{"formula": "BaSr2Ag6", "sg": "P6/mmm", "xc": "HSE06", "theoretical Eg [eV]": 0.00}
{"formula": "NbSn2S4Se2", "sg": "C2/m", "case": "two-dimensional crystal, 3 layers", "xc": "HISS", "theoretical Eg [eV]": 0.00}
{"formula": "TiHg", "sg": "P4/mmm", "case": "(110) surface plane, 12.7 Å film", "xc": "MVS", "theoretical Eg [eV]": 0.00}
{"formula": "Al2GaP2As", "sg": "Imm2", "case": "(010) surface plane, 7.8 Å film", "xc": "LDA", "theoretical Eg [eV]": 1.15}
{"formula": "Y2IrNi", "sg": "P21/m", "case": "(100) surface plane, 5.2 Å film", "xc": "optPBE-vdW", "theoretical Eg [eV]": 0.00}
{"formula": "LaFAt2", "sg": "R3m", "xc": "LDA", "theoretical Eg [eV]": 1.97}
{"formula": "MgGa2Te4", "sg": "I-42m", "case": "(101) surface plane, 5.4 Å film", "xc": "HSE06", "theoretical Eg [eV]": 2.07}
{"formula": "Nb8Ni3Pt", "sg": "C2/m", "xc": "HSE06", "theoretical Eg [eV]": 0.00}